First-principles data

* layer of atomic O on the TiN(100) surface, oxygen coverage 9.8 nm⁻²: RPBE on rescaled rev-vdW-DF2 geometries (remark: the same calculation in rev-vdW-DF2 missed its lab check on pure metals; metastable, as a structure with a displaced host atom lies over 1 eV lower) mean adsorption energy per O atom, O taken from gaseous H₂O minus H₂, negative if exothermic 0.66 eV